First-principles data

We ran DFT-HSE06 on the complex formed by a vacancy and a vacancy in diamond (carbon) (charge 0, spin 1, about C2 symmetry, nucleus: C with 4 C at 1.54 to 1.55 Å, 4.44 Å from the atom with the most spin, mean of 2 alike) (remark: the ground state is unsure; may be spin-contaminated) and found that its isotropic ¹³C hyperfine coupling constant is 13.5 MHz, its dipolar part of the ¹³C hyperfine interaction, (A∥ − A_iso)/2 is 2.00 MHz, its site spin magnetisation (Voronoi-cell integration) is 0.031 electrons, its integrated s spin density inside the atomic PAW sphere is 0.004 electrons and its p-projected spin magnetization within the atom's PAW sphere is 0.020 electrons. We ran r²SCAN on HSE06 geometries on Co in an interstitial position in 4H-silicon carbide (4H polytype, charge +1, spin 1, about C3v symmetry, nucleus: C with 4 Si at 1.87 to 1.98 Å and 1 Co at 2.12 Å, 2.12 Å from the atom with the most spin, mean of 3 alike) (remark: in a test radical the isotropic part was over 25% off the all-electron value) and found that its isotropic ¹³C hyperfine coupling constant is 12.4 MHz and its dipolar part of the ¹³C hyperfine interaction, (A∥ − A_iso)/2 is 2.48 MHz.